Calculated properties

PBE0-D3(BJ) predicts that gaseous BBr3(NH2Me) has a min. d(B-Br) (central atom–ligand) of 1.991 angstrom, an upper end of the range of central B to ligand Br distances of 2.002 angstrom, a R(B-N), central atom-ligand of 1.602 angstrom, an intrinsic atomic orbital charge on the central B of 0.00 e and an atoms-in-molecules (AIM) charge of the central B atom of 1.67 e.